Simulation summary

P bound to the N vacancy in tetragonal titanium aluminum nitride (TiAlN2) (I41/amd) (P next to 3 Al and 3 Ti) was studied in DFT-r2SCAN, where its d_min(P-Al) equals 2.19 Å, its d_min(P-Ti) equals 2.24 Å and its P–vacancy distance (vacancy on the nearest ideal N site) equals 0.03 Å.